Computed values

Calculations on an O atom (bonded to H and C, and to Si of the surface) of intact adsorbed MeOH on dried non-crystalline SiO2 with strained, surface-exposed Si and free OH at an areal density of 1.4 nm⁻² (surface coverage 0.69 nm⁻²) with r²SCAN+rVV10 (remark: one small patch, and a learned potential made the glass; the surface is metastable, as it has a lower form) yield an internuclear distance of the oxygen-hydrogen bond of 0.97 angstrom, an internuclear distance of the oxygen-carbon bond of 1.46 angstrom, an O(adsorbate)-Si(surface) bond distance of 1.84 angstrom and a height along the surface normal, measured from the adsorbate-free slab's topmost heavy atom of 0.1 angstrom.

Calculations on the aqueous cleavage of the Si-N bond of SiH(NH2)2-NHSiH3 (a cluster model of hydrogen-rich nitride or polysilazane) by water (3 further explicit waters, in pure water, associative path) with ωB97M-V/SMD//B3LYP-D4 (remark: this method missed its lab check; ωB97M-V's Si-N barriers are far below those from measured etch rates) yield a ΔE‡_elec(gas) contribution to ΔG‡ (25 °C) of 33.5 kJ/mol, a ΔΔG‡_solv (continuum model, 25 °C) of -5.1 kJ/mol, a zero-point energy contribution to the Gibbs free energy of activation at 25 °C of 3.9 kJ/mol, a ΔH‡_thermal (25 °C, excl. ZPE) of -1.0 kJ/mol and a −TΔS‡ at 25 °C of 43.6 kJ/mol.

With binary-encounter-Bethe (BEB) theory on Hartree-Fock orbitals with an ωB97M-V threshold, we obtain for gaseous CoCp(CNMe) (name: (cyclopentadienyl)(methyl isocyanide)cobalt) (remark: not checked against measurements; Hartree-Fock's electronic state may differ from DFT's) a total ionisation cross section σ_ion for 50 eV electrons of 18.4 Å², a total ionisation cross section σ_ion for 70 eV electrons of 19.7 Å², a total ionisation cross section σ_ion for 100 eV electrons of 19.5 Å², a total ionisation cross section σ_ion for 200 eV electrons of 16.0 Å², a total ionisation cross section σ_ion for 500 eV electrons of 9.75 Å² and a total ionisation cross section σ_ion for 1000 eV electrons of 6.02 Å².

Calculations on the reaction [C4H3N]H* + MoCl5 → [C4H3N]MoCl4* + HCl at a full inhibitor layer of pyrrole (bound by pyrrole → C4H4N* + ½ H2; 4.7 per nm²) on clean W(110) (cell footprint 1.48 nm²) with rev-vdW-DF2//r²SCAN+rVV10 (remark: not checked against measurements; from a constrained structure, not a true saddle) yield an apparent activation energy relative to the separated reactants of -0.51 eV.

With DFT (r2SCAN), we obtain for an O atom (bonded to 1 In and 2 Ga; 3.59 Å from the defect) at interstitial H (charge -1; as a hydroxyl; nearest metals Ga at 2.4 Å, Zn at 2.6 Å, In at 2.8 Å, Ga at 3.1 Å and Zn at 3.3 Å) in InGaZnO4 (amorphous) (remark: such values missed their lab check; a learned potential made the glass; metals trap two of the electrons, and in HSE06 such forms are almost never as stable as charge +1; includes a lasting rearrangement of the glass) a ¹⁷O C_Q of 4.65 MHz and a quadrupolar asymmetry parameter η_Q of 0.78.

Calculations on a-Ga-Zn-O (Ga:Zn = 1:2) containing an O_i defect (site where it relaxes to a peroxide ion in the 0 charge state, with one O coordinated to Zn at 1.92 and 2.08 Å and the other to Ga at 1.88 Å and Zn at 2.03 Å) with HSE06 (relaxed in HSE06) (remark: a learned potential made the glass; not checked against measurements, and a related check on crystals missed; one site in one model) yield a transition level ε(0/-) measured down from the CBM of 1.21 eV and a transition level ε(0/-) measured from the VBM of 1.38 eV.

With DFT (r2SCAN), we obtain for a free-standing 0.96 nm thick (100) film of Ir (Fm-3m, #225) (5 monolayers, 300 K, transport along [011], projected onto atomic spheres) a ballistic conductance projected onto layer 1 from the top, normalized to the total of 22.0 %, a ballistic conductance projected onto layer 2 from the top, normalized to the total of 18.9 % and a ballistic conductance projected onto layer 3 from the top, normalized to the total of 18.1 %.

With rev-vdW-DF2, we obtain for CHC(O)CCHCHC* dissociation into CCHCHCCO* and CH* on Rh(211) a C···C distance in the TS, breaking bond of 1.90 angstrom, a transition-state imaginary-mode wavenumber with immobile slab atoms, sign dropped of 451 cm^-1, a q_ads(TS), net Bader charge of -0.96 e and a ZPE difference between transition state and initial state of -0.09 eV.

Calculations on the third intermediate in the aqueous cleavage of the Si-N bond of Si(CH3)(NH2)2-NHSiH3 (a cluster model of SiCN) by HF (3 further explicit waters, etchant at 1 mol/L, associative path; at this point: adduct) with B3LYP-D4/C-PCM yield a Si–N distance to the leaving group of 1.741 angstrom, a new Si–O bond length of 1.658 angstrom and a ∠(new ligand–central atom–leaving group) of 121 °.

With BEEF-vdW on rev-vdW-DF2 geometries, we obtain for an ordered monolayer of the carboxylic acid C12H24O3 (R-COOH → RCOO* + H*, R = 11-hydroxyundecyl, H* on a surface anion) on clean monoclinic HfO2(-111) (remark: not checked against measurements; a small difference, which magnifies errors) a differential reaction energy per molecule from 2.29 to 4.58 molecules/nm² (negative = favorable) of -1.7 eV.

With RPBE//r²SCAN+rVV10, we obtain for the reaction OH(surface) + 1/2 F2(g) → F(surface) + 1/2 O2(g) + 1/2 H2(g) on GaN(0001), with OH on three in four of the top Ga atoms and H2O on the rest, after replacing 2.9 OH per nm² by F (1.05 nm² cell) (remark: not checked against measurements; the polar slab has an unscreened field; the starting surface has a lower form) an average reaction energy from zero to this coverage of -0.75 eV.

Calculations on an O atom (neighbours Zn at 1.95 Å (which has 5 O), In at 2.14 Å (5 O), In at 2.26 Å (5 O), In at 2.28 Å (5 O)) in amorphous phase of In-Ga-Zn-O with 4:2:3 cation stoichiometry (sample 3, generated by quenching, no defect introduced, smeared by 1 eV, energy axis anchored to the peak position measured for ZnO) with LAK with a full core hole on r²SCAN geometries (remark: such values missed their lab check; a learned potential made the glass) yield an O K-edge absorption onset at a cross section of 0.25 Mb of 531.60 eV, an absorption-weighted mean photon energy ⟨E⟩ at the O K edge from 528 to 548 eV of 538.33 eV, an O K-edge NEXAFS peak position (1st of 4) of 533.2 eV, an absorption peak position E_peak at the O K edge (peak 2 of 4) of 534.6 eV, a hν at O K-edge XAS peak 3 of 4 of 537.2 eV and an O K-edge NEXAFS peak position (4th of 4) of 542.0 eV.

Calculations on the reaction Si-O + H2O → Si-OH + H-O of one molecule with one Si-O bond in amorphous phase of Si2N2O (3-bond average, typical sites) with r²SCAN on r²SCAN+rVV10 geometries (remark: barely checked against measurements; a learned potential made the glass; probably about 0.2 eV too low, to judge by coupled cluster on molecules; at some sites the attacked bond doesn't fully break; at some sites it includes the molecule's move from another atom, where it may react more easily) yield an E_TS − E(lowest state of the molecule beside the bond) of 2.41 eV.

With B3LYP-D4/C-PCM with no outer waters, we obtain for the aqueous [Cu(C2H8N2)2(H2O)2]²⁺ ion (octahedral, doublet, ligand bound by 4 amine N; ligand, in any protonation state: ethylenediamine) a highest vibrational wavenumber in the harmonic approximation of 3847 cm^-1.

Calculations on e + YH → Y+ + H- + e (ion-pair production, gas phase) with B2GP-PLYP-D3(BJ)//ωB97X-D3(BJ) (remark: not checked against measurements; a ground state's spin is unsure) yield a thermodynamic energy threshold E_thr at 0 K of 8.36 eV.

Calculations on an O atom (bonded to 3 Hf at 2.03 to 2.23 Å; 2.6 Å from the defect's centre; 4.5 Å into the amorphous HfO2 from the electrode's outer plane) at an O vacancy (4.2 Å into the amorphous HfO2 from the electrode's outer plane) in a stack of amorphous HfO2 capacitor with TiN(001) electrodes and 5.2 excess O atoms per nm² with PBEsol ΔSCF on r²SCAN geometries (remark: atoms' shifts narrowly missed their lab check; one small model of the interface; the stack has a lower, rebuilt form; includes a wider rearrangement of the stack; atoms move off their sites; the defect has rebonded away from its first site) yield a ΔE_B(O 1s) relative to the same atom in the defect-free system of 0.89 eV, a contribution of initial-state effects to the oxygen 1s XPS shift compared with the same atom without the defect of 0.86 eV and an O 1s chemical shift due to final-state effects, relative to the same atom in the defect-free system of 0.03 eV.

Calculations on Ti-doped t-Hf0.5Zr0.5O2 (P42/nmc, 12.5% Ti on cation sites) (fully relaxed, single Hf14Zr14Ti4O64 SQS) with r²SCAN+rVV10 (remark: the tetragonal cell is distorted, and is tetragonal only on average) yield a mass density of 7.788 g/cc and an effective frequency of the polar phonons of 181 cm^-1.

With r²SCAN + T-matrix and Boltzmann transport, we obtain for H on As's site in zinc-blende AlAs (F-43m) (charge +2, H relaxed off the site, no free-carrier scattering, 1e20 defects/cm³) (remark: this method missed its lab check on dopants that give free carriers; the defect's scattering is probably a little low) a mean phonon-defect scattering rate τ⁻¹ at a frequency of 0.5 THz of 0.099 ns⁻¹, a mean phonon-defect scattering rate τ⁻¹ at a frequency of 1 THz of 1.8 ns⁻¹, a mean phonon-defect scattering rate τ⁻¹ at a frequency of 1.5 THz of 12 ns⁻¹, a mean phonon-defect scattering rate τ⁻¹ at a frequency of 2 THz of 58 ns⁻¹, a mean phonon-defect scattering rate τ⁻¹ at a frequency of 3 THz of 100 ns⁻¹ and a mean phonon-defect scattering rate τ⁻¹ at a frequency of 4 THz of 110 ns⁻¹.

With LAK, we obtain for intermetallic Ba2Bi3 (Immm, #71) (structure optimized with r2SCAN, axes chosen so that c > b > a) (remark: without dispersion, so weakly bound layers or chains may lie too far apart) a specific Sharvin conductance, (111) plane of 0.290 ×10¹⁵ S/m².

Calculations on an Cu atom inserted into amorphous Ta2O5 (q = +1, E_F = E_g/2 above the VBM, average of the lowest-energy sites of all cells) with DFT (r2SCAN) (remark: not checked against measurements; a learned potential made the glass) yield a solution energy referenced to bulk Cu of 0.11 eV and a solution energy relative to a free Cu atom of -3.79 eV.

Calculations on Y-doped monoclinic Hf0.5Zr0.5O2 (P21/c) with Y on 6.25% of cation sites and charge-compensating vacancies on 1.56% of O sites (epitaxially strained to the (001) plane of the polar phase at +1% biaxial strain, in its own lowest-energy orientation, single Hf15Zr15Y2O63 SQS) with HSE06 on r²SCAN+rVV10 geometries (remark: not checked against measurements) yield a calculated electronic band gap (counting any defect levels) of 5.30 eV.

With RPBE//rev-vdW-DF2, we obtain for the transfer of one hydrogen atom from Ni(CH2CHCH2)* to the surface, leaving Ni(CH2CHCH)*, on NiAl(110) (Al/Ni-terminated, 6.4 preadsorbed Al(CH3)/nm²) (0.94 nm² of surface per periodic cell) (remark: the layer rearranges into a higher form than its reference, and a lower one may exist) an activation energy from the adsorbed reactant of 1.20 eV and a transition-state destabilization relative to the clean surface, both energies referenced to the gas (positive = less stable) of 0.91 eV.

With B3LYP-D4/C-PCM with no outer waters, we obtain for aqueous [Ru(C7H6N2)(H2O)5]³⁺ (octahedral, doublet, ligand bound by 1 ring N, protonated at ring N; ligand, in any protonation state: benzimidazole) a bond distance between the ruthenium centre and the N donor in the ligand ring of 1.994 angstrom, a shortest Ru–O(water) distance of 2.046 angstrom and a longest Ru–OH2 bond length of 2.094 angstrom.

Calculations on wurtzite Al0.75Sc0.25N with O on 6.25% of the anion sites and compensating vacancies on 2.08% of the cation sites ((0001) film at -2% biaxial strain, one quasi-random Al35Sc12N45O3 cell) with DFT-PBEsol (remark: the same calculation in r2SCAN+rVV10 missed its lab check) yield an electromechanical coupling coefficient k_t² of 8.7 %.

With RPBE//rev-vdW-DF2, we obtain for an adlayer of CH3O on Ni-terminated δ-Ni2Si(100) (axes b < a < c) (1.05 nm² cell) (remark: not checked against measurements; the surface itself rearranges) an integral formation energy per adsorbate at 8.6 nm⁻² coverage, vs. CH4(g), H2O(g) and H2(g) of 1.56 eV and an integral formation energy per adsorbate at 9.6 nm⁻² coverage, vs. CH4(g), H2O(g) and H2(g) of 1.66 eV.

Calculations on the gas-phase reaction e + InF → In⁺ + F + 2e with B2GP-PLYP-D3(BJ)//ωB97X-D3(BJ) (remark: not checked against measurements) yield a thermodynamic energy threshold E_thr at 0 K of 11.09 eV.

With r²SCAN on HSE06 geometries, we obtain for a nearest-neighbor B_Ge–V_Ge pair in Ge-I (at the measured lattice, charge 0, spin 1/2, about Cs symmetry, nucleus: Ge with 3 Ge at 2.45 to 2.47 Å, with the most spin) (remark: sensitive to the k-mesh) a net spin within the atom's Voronoi cell of 0.415 electrons.

With r²SCAN+rVV10, we obtain for one Fe atom on free-standing monolayer 1T-HfSe2 with one Se vacancy in the upper face (where it lands from above, in a periodic sheet of 47 atoms) an E_HOMO − E_vac (atom side) of -5.01 eV and an energy of the lowest unoccupied state referenced to the atom-side vacuum level of -4.77 eV.

Calculations on HF2⁻-mediated Si–N bond breaking in the Si(NHSiH3)(NH2)2-NH2 cluster model of silicon nitride in water (3 additional explicit H₂O, etchant at 1 mol L⁻¹, associative reaction path) with LC-ωPBE-D3(BJ)/SMD//B3LYP-D4 (remark: this method missed its lab check; the change with temperature is unreliable; ωB97M-V's Si-N barriers are far below those from measured etch rates) yield a lg(k/s⁻¹) per bond from Eyring theory at 80 °C and c(etchant) = 1 mol/L of 6.8.

Calculations on the breaking of the Si–H bond in Si(OH)3-H by aqueous HF2⁻ (3 additional explicit H₂O, etchant at 1 mol L⁻¹, associative reaction path) with ωB97M-V/SMD//B3LYP-D4 (remark: this method missed its lab check) yield a Gibbs free energy barrier at 25 °C (largest rise from the reactants or any preceding minimum) of 56.1 kJ/mol, a lg(k/s⁻¹) per bond from Eyring theory at 25 °C and c(etchant) = 1 mol/L of 3.0 and a per-bond log_10(k_TST/L mol⁻¹ s⁻¹) at 25 °C in the dilute limit of 3.0.

With r²SCAN+rVV10//rev-vdW-DF2, we obtain for CH3N(CH3)CH2C(CH2)O(a) → CH3N(CH2)CH2C(CH2)O(a) + H(a) on the Cu(111) facet (remark: not checked against measurements) a reaction energy E_rxn, non-interacting separate adsorbates of 0.58 eV.

With r²SCAN+rVV10 with HSE06 band edges, we obtain for Fe on Mo's site in 2H-MoS2 (P63/mmc) (with the pure elements as reservoirs) (remark: not checked against measurements) a defect formation energy at mid-gap of 3.53 eV and an equilibrium charge state for a mid-gap Fermi level of -1 e.